formula; space group; system; theory; remark; result
monoclinic ordered WGe0.5Si1.5; No. 10; +3.38% shear strain between [001] and [010]; PET-OMat-S (machine-learned potential); -; "strain-induced change in total energy 5.706 meV/atom; τ 3.846 GPa"
Os4GeSi3; R3; +3% biaxial strain in the (11-20) plane; MACE-MPA-0 (machine-learned potential); -; "strain-induced change in total energy 25.09 meV/atom; average in-plane stress (tensile positive) 9.552 GPa"
rhombohedral AlGaIn2Se6; No. 146; +3% uniaxial strain along [0001], other dimensions held; r2SCAN; -; "strain-induced change in total energy 7.311 meV/atom; uniaxial stress σ (positive in tension) 3.305 GPa"
rhombohedral ScAlO3 (scandium aluminate); No. 155; +2% biaxial strain in the (0001) plane, other dimensions held; rigid-ion Morse (force field); -; "strain-induced change in total energy 13.65 meV/atom; average in-plane stress (tensile positive) 10.33 GPa"
bcc iron; -; +2.4% uniaxial strain along [001], other dimensions held; EAM (force field); -; "strain-induced change in total energy 5.195 meV/atom; uniaxial stress σ (positive in tension) 6.017 GPa"
monoclinic GeSi2; No. 8; +2% uniaxial strain along [100], other dimensions held; GFN1-xTB (tight binding); -; "strain-induced change in total energy 3.810 meV/atom; uniaxial stress σ (positive in tension) 2.603 GPa"
hexagonal ordered W0.75Mo0.25S2; No. 187; +1% uniaxial strain along [1-100], other dimensions held; CHGNet 0.3.0+D3(BJ) (machine-learned potential); -; "strain-induced change in total energy 0.866 meV/atom; uniaxial stress σ (positive in tension) 1.526 GPa"
tetragonal As3Ga2In; No. 119; +1.6% biaxial strain in the (001) plane, other dimensions held; PBEsol; -; "strain-induced change in total energy 5.063 meV/atom; average in-plane stress (tensile positive) 2.115 GPa"
orthorhombic HfO2 (hafnium oxide); No. 61; +1.6% biaxial strain in the (001) plane; PBE; doubtful; strain-induced change in total energy 7.658 meV/atom
tetragonal ordered ZnSe0.4Te0.6; No. 119; -3% uniaxial strain along [001]; Stillinger-Weber (force field); -; "strain-induced change in total energy 4.378 meV/atom; uniaxial stress σ (positive in tension) -1.740 GPa"
trigonal NiPtRu2; No. 156; -1.5% biaxial strain in the (0001) plane, other dimensions held; PET-OMAD-S (machine-learned potential); -; "strain-induced change in total energy 13.06 meV/atom; average in-plane stress (tensile positive) -11.01 GPa"
HfMoTe4; -; sheet, +1.6% biaxial strain in its plane; r2SCAN; doubtful: the cells may differ in a second way, such as a distortion that only some of them made, so their differences needn't come from the stated change; "strain-induced change in total energy 2.176 meV/atom; average in-plane stress σ_2D (+ tensile, − compressive) 0.963 N/m"
ClINi; -; 2D sheet, -0.5% biaxial strain in its plane; SevenNet-0 (machine-learned potential); -; "strain-induced change in total energy 0.381 meV/atom; average in-plane stress σ_2D (+ tensile, − compressive) -0.308 N/m"
ordered Hf0.5Zr0.5Se2; -; 2D sheet, +3% biaxial strain in its plane; PET-MAD-S 1.6 (machine-learned potential); -; "strain-induced change in total energy 17.46 meV/atom; average in-plane stress σ_2D (+ tensile, − compressive) 2.096 N/m"
trigonal Li2CaSiO4 (lithium calcium silicate); No. 152; +2.4% uniaxial strain along [0001]; PBEsol; -; "strain-induced change in total energy 3.009 meV/atom; uniaxial stress σ (positive in tension) 4.033 GPa"
6H-zinc sulfide; No. 186; -1.5% uniaxial strain along [0001]; Stillinger-Weber (force field); -; "strain-induced change in total energy 0.912 meV/atom; uniaxial stress σ (positive in tension) -1.027 GPa"
monoclinic ordered Ge0.25Si0.75O2; No. 5; -1.6% uniaxial strain along [010]; MACE-MPA-0 (machine-learned potential); -; "strain-induced change in total energy 0.583 meV/atom; uniaxial stress σ (positive in tension) -0.735 GPa"
tetragonal Mn3Se2; No. 99; +4.5% shear strain between [100] and [001]; MACE-MPA-0 (machine-learned potential); -; "strain-induced change in total energy 2.283 meV/atom; τ 0.940 GPa"
zinc-blende InAs; F-43m; +1% uniaxial strain along [001]; r2SCAN; -; "strain-induced change in total energy 0.457 meV/atom; uniaxial stress σ (positive in tension) 0.512 GPa"
TaAs; I41md; +1% biaxial strain in the (001) plane, other dimensions held; PBEsol; -; "strain-induced change in total energy 4.692 meV/atom; average in-plane stress (tensile positive) 4.450 GPa"
Ruddlesden-Popper Ba2PbO4; I4/mmm; +1.8% shear strain between [001] and [110]; PBEsol+D3(BJ); -; "strain-induced change in total energy 0.726 meV/atom; τ 0.737 GPa"
PbSn4Se5; I4/mmm; +2.4% biaxial strain in the (001) plane, other dimensions held; r2SCAN; doubtful; strain-induced change in total energy 12.72 meV/atom
WS2; -; sheet, -0.8% biaxial strain in its plane; PET-OMat-S (machine-learned potential); -; "strain-induced change in total energy 1.956 meV/atom; average in-plane stress σ_2D (+ tensile, − compressive) -1.353 N/m"
orthorhombic K2PO3F (potassium monofluorophosphate); No. 62; -1.2% uniaxial strain along [100]; r2SCAN; -; "strain-induced change in total energy 0.562 meV/atom; uniaxial stress σ (positive in tension) -0.632 GPa"